Calculated properties

Formula	Symmetry	Theory	Computed band gap Eg [eV]
Ca2Al2Se5	Ima2	r²SCAN0	2.42